Computed values

1. BaZrO3 (space group P21/m): GGA-PBEsol (remark: doubtful) reciprocal of the direction-averaged inverse hole effective mass 2.418 m0
2. Ni6IrFe (space group P4/mmm): WC net magnetic moment μ 0.87 Bohr magnetons per atom
3. AuSbTe (space group C2/m): HSE (remark: doubtful: it includes the strain energy of another functional's geometry) heat of formation -0.07 eV per atom
4. Pt2Ta3ZrGe4 (space group Cm), +1% uniaxial strain along [001], other dimensions held: HSE density of states N(E) averaged over approximately E_F ± 0.2 eV 0.284 states/eV per atom, energy difference ΔE with respect to the unstrained lattice 1.395 meV atom⁻¹, uniaxial stress (tension positive) 2.593 GPa